formula  space group  method  result
C11H14N2OS  P-1  r2SCAN+rVV10  average Bader volume of C 9.3 Å³; average Bader volume of H 6.0 Å³; average Bader volume of O 18.2 Å³; average Bader volume of N 13.5 Å³; average Bader volume of S 30.3 Å³
Mo14NbZr  Cmmm, no. 65  r2SCAN  intraband plasma frequency 7.10 eV; √⟨v_F²⟩ 7.93 ×10⁵ m/s; figure of merit ρ_0λ 8.25 ×10⁻¹⁶ Ω m²; minimum plasma frequency 6.55 eV; ħω_p (max) 7.41 eV; product of resistivity and electron mean free path along the most favourable axis 7.57 ×10⁻¹⁶ Ω m²